First-principles data

According to MACE-MPA-0 (machine-learned potential), NaAgGeS3 (space group No. 4) (remark: doubtful: the cell and its end members may not have kept one structure) has an Ag2GeS3–Na2GeS3 mixing energy (Cmc21 endmembers as reference) of 1.944 meV per atom.